{"formula": "Sc3In2GaN6", "sg": "C2/m", "xc": "r²SCAN", "remark": "doubtful: it includes the strain energy of another functional's geometry", "mixing energy relative to ScInN2 and ScGaN2 in the R-3m structure [meV/atom]": 22.18}
{"formula": "Ga2InSc3N6", "sg": "C2/m, No. 12", "xc": "r²SCAN", "remark": "doubtful: it includes the strain energy of another functional's geometry", "mixing energy relative to ScInN2 and ScGaN2 in the R-3m structure [meV/atom]": 24.01}